DFT results

r2SCAN gives Bi on Si's site next to interstitial H in diamond cubic Si in Fd-3m (charge 0, C3v symmetry) a H–Si bond length at the defect (64-site supercell, single k-point) of 1.537 Å and a total spin magnetic moment of 0 μB.